Simulation summary

formula, system, method, remark, result
PdSn on ZnO(0001), -, DFT-r2SCAN, -, specific interfacial energy 1.44 J/m^2
Pd (111)–1L-α-In2Se3 (octahedral In down) interface, -, r2SCAN+rVV10, the sheet didn't stay whole, unrelaxed separation energy per unit area 1.642 J/m^2; interlayer distance 2.197 Å; contact work function 5.389 eV; vacuum level shift on adding the 2D layer -1.293 eV
substitutional Ge on the Si site at the Mo(110)/4H-SiC(0001) interface, sheet concentration of 1.22×10¹⁴ atoms/cm², DFT-r2SCAN, an idealized interface; this method failed its lab check on Si and Ge, "energy difference between the impurity substituting for Si in the 4H-SiC bulk region and the impurity at the main interface site (bulk minus interface) 0.41 eV; ΔE for Si-site substitution in atomic layer 5 of 4H-SiC, referenced to the main interface site 0.38 eV; relative energy of the substitutional impurity on the Si site in the third atomic layer of 4H-SiC, referenced to the main interface site 0.31 eV; energy of the impurity substituting for Si in the first atomic layer of 4H-SiC, relative to the main interface site 0.00 eV"
crystalline HfTaC2 on amorphous ZrO2, -, DFT-r2SCAN, a learned potential made the glass; this method failed its lab check, effective work function (EWF) 3.867 eV
YPt2 (110) [Fd-3m]/Ar (110) [Fm-3m] Schottky contact, -, r2SCAN+rVV10 with HSE06 band edges, this method failed a lab check: a barrier's change between two metals on one substrate, n-type Schottky barrier height 3.21 eV; p-type Schottky barrier height 7.21 eV
film of Sr3SiO5 (110) [P4/ncc] on Zn2PN3 (100) [Cmc2_1], -, r2SCAN+rVV10 with HSE06 band edges, -, hole barrier from the film into the substrate -0.83 eV; electron barrier from the substrate into the film 0.57 eV
TiN (100)–1L-ZrS3 interface, -, r2SCAN+rVV10 with HSE06 band edges, "the sheet didn't stay whole; this method failed a lab check: a barrier's change between two contacts, against spectra", n-type Schottky barrier height 0.525 eV; p-type Schottky barrier height 1.499 eV
Sr3Ti2O7 (001) [I4/mmm] on InGaSb2 (001) [P-4m2] [zincblende (100)], -, r2SCAN+rVV10, -, W_sep 0.74 J/m^2; shortest interatomic distance across the interface 1.90 Å; interfacial dipole -2.76 eV
Ta2N (0001) [P-31m] on MoSi2 (110) [I4/mmm], -, r2SCAN+rVV10, -, W_sep 5.13 J/m^2; shortest interatomic distance across the interface 2.50 Å; interfacial contact potential 0.81 eV
HgPSe3 (2L), -, r2SCAN+rVV10, -, interlayer normal stiffness 47.7 GPa/nm; in-plane interlayer spring constant per unit area (k_∥) 10.5 GPa/nm; gap between the layers' outermost nuclei 2.519 Å
film of crystalline TaTiN2 on a-HfSiO4, -, r2SCAN with HSE06 band edges, a learned potential made the glass; doubtful, p-type Schottky barrier height 3.501 eV
Co2FeAl (110) [Fm-3m] on Bi2In4S9 (001) [P2_1/m], -, r2SCAN+rVV10, -, shortest interatomic distance across the interface 2.15 Å; interfacial dipole 0.22 eV